DFT results

## ScAgCuAl in F-43m, #216, Ag_Al[0] center, 32-atom simulation cell, with respect to the elemental phases
PET-MAD-S 1.6 (machine-learned potential) results
E_form: 0.70 eV

## Sr2AuIn6 in P-3, #147, v_Sr[0] center, 27-atom simulation cell, with respect to the elemental phases
WC results
remark: doubtful: it includes the strain energy of another functional's geometry
E_form: 2.58 eV

## TiMo3Te8 in P-6m2, neutral Mo vacancy (site 2 of 2), 36-atom cell, from the pure elements
PET-OMAD-S (machine-learned potential) results
remark: doubtful: it includes the strain energy of another functional's geometry
E_form: 2.80 eV

## AgF2H in R-3m, #166, v_Ag[0] center, 32-atom simulation cell, with respect to the elemental phases
LDA results
remark: doubtful: it includes the strain energy of another functional's geometry
E_form: 0.20 eV